- Zn<sub>2</sub>PCl<sub>2</sub> [C2/m]: HSE06 hybrid DFT calculated band gap E<sub>g</sub> 3.21 eV
- SrCaNCl [P-6m2]: MGGAC calculated band gap E<sub>g</sub> 2.75 eV